Calculated properties

1. Li$_2$AgNiF$_6$ (P1): r2SCAN+U site-resolved magnetic moment (Ag) -0.56 μ_B, site-resolved magnetic moment (Ni) 1.71 μ_B
2. Mn$_2$P$_5$O$_{15}$ (P2/c): r2SCAN+U site-resolved magnetic moment (Mn) 3.78 μ_B
3. LiNpCu$_2$P$_2$ (P$\bar{3}$m1): r2SCAN meta-GGA site-resolved magnetic moment (Np) 3.62 μ_B, site-resolved magnetic moment (P) -0.04 μ_B
4. CoNi6Pd (P4/mmm): r2SCAN meta-GGA site-resolved magnetic moment (Co) 2.10 μ_B, site-resolved magnetic moment (Pd) 0.22 μ_B